DFT results

- hydroxylated monoclinic ZrO2(-111), with 4.5 bridging OH per nm², MoO2Cl2 adsorbed on a full inhibitor layer of ethanol (bound by EtOH + OH* → C2H5O* + H2O; 4.5 per nm²), less one molecule per cell,, 1.33 nm² cell: r²SCAN+rVV10 (remark: not checked against measurements; includes a rearrangement of the surface) molecular ΔE_ads (negative for binding) -2.21 eV
- polar Pca2₁ orthorhombic Hf0.5Zr0.5O2, on a (111) polar-phase template at 0% epitaxial strain, in its own energetically favored orientation, one Hf16Zr16O64 quasirandom configuration: HSE06 on r²SCAN+rVV10 geometries (remark: not checked against measurements) film energy relative to the polar orthorhombic phase (Pca2_1) film 0.0 meV per formula unit